Calculated properties

## ordered Sr<sub>2.5</sub>Ca<sub>0.5</sub>Zn<sub>2</sub>Ga (space group P3m1, #156)
MACE-MPA-0 (machine-learned potential) results
transverse wave speed c<sub>T</sub> in a polycrystalline solid: 2.190 km/s
Debye temperature Θ<sub>D</sub> from the average sound velocity: 233.4 K

## Be2HgZnS4 (space group Cm)
DFT (PBEsol) results
transverse wave speed c<sub>T</sub> in a polycrystalline solid: 2.717 km/s
Debye temperature Θ<sub>D</sub> from the average sound velocity: 345.5 K

## MgBe<sub>7</sub>C<sub>4</sub> (space group P-43m, #215)
r2SCAN meta-GGA results
transverse wave speed c<sub>T</sub> in a polycrystalline solid: 7.631 km/s
Debye temperature Θ<sub>D</sub> from the average sound velocity: 1277 K

## Na<sub>3</sub>Ba<sub>2</sub>SrAsSb<sub>2</sub> (space group Amm2, #38)
PET-MAD-S 1.6 (machine-learned potential) results
transverse wave speed c<sub>T</sub> in a polycrystalline solid: 2.226 km/s
Debye temperature Θ<sub>D</sub> from the average sound velocity: 229.1 K

## Ti<sub>4</sub>FeCoIn<sub>2</sub> (space group P-1, #2)
PET-OMat-S (machine-learned potential) results
transverse wave speed c<sub>T</sub> in a polycrystalline solid: 2.319 km/s
Debye temperature Θ<sub>D</sub> from the average sound velocity: 301.9 K

## Au<sub>3</sub>InBiSb (space group Amm2, #38)
PET-OMat-S (machine-learned potential) results
transverse wave speed c<sub>T</sub> in a polycrystalline solid: 0.941 km/s
Debye temperature Θ<sub>D</sub> from the average sound velocity: 109.3 K

## CoMoRu5Ta (space group I4mm, #107)
SevenNet-0 (machine-learned potential) results
transverse wave speed c<sub>T</sub> in a polycrystalline solid: 1.719 km/s
Debye temperature Θ<sub>D</sub> from the average sound velocity: 239.6 K

## ordered YAgTe<sub>1.5</sub>S<sub>0.5</sub> (space group Cm, #8)
PET-OMat-S (machine-learned potential) results
transverse wave speed c<sub>T</sub> in a polycrystalline solid: 1.868 km/s
Debye temperature Θ<sub>D</sub> from the average sound velocity: 204.9 K

## YScRhPd (space group Imm2, #44)
DFT (PBEsol) results
transverse wave speed c<sub>T</sub> in a polycrystalline solid: 2.095 km/s
Debye temperature Θ<sub>D</sub> from the average sound velocity: 266.2 K

## TiNb<sub>2</sub>Si<sub>3</sub>Ge<sub>3</sub> (space group C2, #5)
r2SCAN meta-GGA results
transverse wave speed c<sub>T</sub> in a polycrystalline solid: 4.458 km/s
Debye temperature Θ<sub>D</sub> from the average sound velocity: 590.4 K

## V<sub>10</sub>CuAu (space group C2/m, #12)
r2SCAN meta-GGA results
transverse wave speed c<sub>T</sub> in a polycrystalline solid: 3.002 km/s
Debye temperature Θ<sub>D</sub> from the average sound velocity: 422.1 K

## V3SbRh12 (space group Im-3m)
PET-OMAD-S (machine-learned potential) results
transverse wave speed c<sub>T</sub> in a polycrystalline solid: 3.517 km/s
Debye temperature Θ<sub>D</sub> from the average sound velocity: 487.2 K

## NbVP<sub>8</sub> (space group C2, #5)
PET-OMAD-S (machine-learned potential) results
transverse wave speed c<sub>T</sub> in a polycrystalline solid: 4.402 km/s
Debye temperature Θ<sub>D</sub> from the average sound velocity: 574.2 K

## Li3Al2GaO6 (space group Cm)
MACE-MPA-0 (machine-learned potential) results
transverse wave speed c<sub>T</sub> in a polycrystalline solid: 3.753 km/s
Debye temperature Θ<sub>D</sub> from the average sound velocity: 564.9 K

## Sr4Zn2N2AsP (space group Pm)
PET-OMAD-S (machine-learned potential) results
transverse wave speed c<sub>T</sub> in a polycrystalline solid: 2.648 km/s
Debye temperature Θ<sub>D</sub> from the average sound velocity: 314.3 K

## Sc6IrRh3Cu2 (space group Cm)
SevenNet-0 (machine-learned potential) results
transverse wave speed c<sub>T</sub> in a polycrystalline solid: 1.674 km/s
Debye temperature Θ<sub>D</sub> from the average sound velocity: 219.5 K